Calculated properties

With DFT (PBEsol), we obtain for Pb<sub>2</sub>P<sub>2</sub>S<sub>7</sub> (C2) (-1% uniaxial deformation along [001]) a lattice constant a of 11.82 Å, a lattice constant b of 6.158 Å, a lattice constant c of 7.525 Å, a density of 4.427 g/cm³, a mean distance to the nearest neighbour of 2.187 Å and a shortest distance from P to its first shell of neighbours of 1.997 Å. Calculations on Ba3ZnP2S (P4/mmm) (at 0.5 GPa) with PBE0 yield a theoretical smallest direct gap of 2.155 eV. Calculations on BaCdSbF (P4/nmm) with GW (G₀W₀@PBE) yield a theoretical smallest direct gap of 0.857 eV. With HSE06@PBE, we obtain for an isolated sheet of lead oxide (PbO) a theoretical smallest direct gap of 3.530 eV. Calculations on Hg<sub>5</sub>S<sub>3</sub>SeTe (R3m) ((0001)-plane biaxial strain: -3%) with CHGNet 0.3.0 (machine-learned potential) yield a volume of 28.6 Å³ per atom. Calculations on ordered MoS<sub>0.25</sub>Se<sub>1.75</sub> (Cm) (-1.6% uniaxial deformation along [010]) with DFT-LDA (remark: doubtful) yield a mean electron effective mass of 0.51 electron masses. With DFT (PBE), we obtain for titanium vanadium silicide (TiVSi<sub>4</sub>) (F222) ((100)-plane biaxial strain: -3.6%) a lattice constant a of 4.756 Å, a lattice constant b of 7.833 Å, a lattice constant c of 8.157 Å, a density of 4.615 g/cm³, a mean distance to the nearest neighbour of 2.444 Å and a shortest distance from Ti to its first shell of neighbours of 2.452 Å. With DFT (PBE), we obtain for rutile MgF<sub>2</sub> (P4<sub>2</sub>/mnm) (+3% equibiaxial strain in (001), other strain components zero) a mean distance to the nearest neighbour of 2.036 Å, a shortest distance from F to its first shell of neighbours of 2.036 Å and a longest distance from F to its first shell of neighbours of 2.082 Å.